Computed values

| compound | space group | theory | result |
|---|---|---|---|
| Pa2HfSiN2 | I-4m2 | r2SCAN meta-GGA | magnetization M 0.00 μB/atom |
| cubic SrPd2(100) deposited on orthorhombic CaZrO3(010), lattice match 2 | - | r2SCAN+rVV10 | minimum interfacial distance 2.13 Å; dipole potential step across the interface 0.328 eV |